Computed values

According to DFT (PBEsol), Ca₄ZnCu₅Ga₂ (Amm2, No. 38) has a ΔE_f of -0.3 eV/atom.

According to MS1, HfZr2VS8 (C222) has a ΔE_f of -1.3 eV/atom.

According to PET-OMAD-S (machine-learned potential), Pd₂Ge₃ (P6₃/mmc, No. 194) has a ΔE_f of -0.3 eV/atom.

At the DFT (PBEsol) level, In₆AlN₃As₄ (R3m, No. 160) shows a ΔE_f of 0.1 eV/atom.

According to DFT (r2SCAN), ZnNi₅ (R32, No. 155) has a ΔE_f of 0.0 eV/atom.

At the SevenNet-0 (machine-learned potential) level, W2Ru7Ir (P3m1) shows a ΔE_f of 0.1 eV/atom.

According to BLYP, ordered HfVSi₀.₅Ge₀.₅ (Cmcm, No. 63) (remark: doubtful: it includes the strain energy of another functional's geometry) has a ΔE_f of -0.5 eV/atom.

According to DFT (r2SCAN), MoO₂ (Pa-3, No. 205) has a ΔE_f of -2.0 eV/atom. Experiment gives MoO2 (P21/c) a formation enthalpy of -588.9 kJ/mol (298 K).